Calculated properties

1. RhTeBr (P21/m): EV93 electron effective mass 0.37 m_0
2. AgAlO2 (P63/mmc), Ni substituting for Ag, 1 in 8: SCAN+rVV10 total spin magnetic moment of the cell 1 Bohr magnetons, maximum local spin moment 0.815 Bohr magnetons
3. magnesium cadmium zinc oxide (MgCdZnO₃) (P6₃mc, hexagonal), neutral zinc antisite on the cadmium site, 48-atom supercell: HSE06 computed largest spacing between adjacent energy levels near the Fermi level 2.123 eV, computed HOMO-LUMO gap 2.123 eV
4. lead cadmium iodide (Pb₂CdI₆) (P3̄1m, trigonal), sheet, 2 ML: rev-vdW-DF2 cleavage energy 0.2 J/m2